Calculated properties

## ordered Hf0.5Zr0.5O2 (Pc), aluminum substituting for zirconium paired with nitrogen substituting for oxygen, spin-1/2 center of approximate C1 symmetry in the +1 charge state, on the O site bonded to 1 Hf and 2 Zr (mean bond length 2.11 Å), polar o-phase, Hf and Zr ordered on alternate (001) planes
DD-PBE0 on HSE06 geometries results
integrated spin density summed over all Al sites: 0.00 electrons
integrated spin density summed over all Hf sites: 0.00 electrons
integrated spin density summed over all N sites: 0.81 electrons
integrated spin density summed over all O sites: 0.18 electrons
integrated spin density summed over all Zr sites: 0.01 electrons

## corundum (Al2O3), chlorine substituting for oxygen paired with germanium substituting for aluminum, defect charge -1, electron spin 1/2, point symmetry ~C1
r²SCAN on HSE06 geometries results
integrated spin density summed over all Al sites: 0.09 electrons
integrated spin density summed over all Cl sites: 0.06 electrons
integrated spin density summed over all Ge sites: 0.54 electrons
integrated spin density summed over all O sites: 0.31 electrons

## AlN, beryllium substituting for aluminum paired with magnesium substituting for aluminum, q = 0, S = 1, approximate C1 symmetry
DD-PBE0 on HSE06 geometries results
integrated spin density summed over all Al sites: 0.01 electrons
integrated spin density summed over all Be sites: 0.01 electrons
integrated spin density summed over all Mg sites: 0.03 electrons
integrated spin density summed over all N sites: 1.95 electrons

## 4H-SiC (P63mc), Al on Si's site next to Al on Si's site, 4H polytype, charge -1, spin 1/2, on the hexagonal site of Si and the hexagonal site of Si, about Cs symmetry
r²SCAN on HSE06 geometries results
integrated spin density summed over all Al sites: 0.05 electrons
integrated spin density summed over all C sites: 0.94 electrons
integrated spin density summed over all Si sites: 0.01 electrons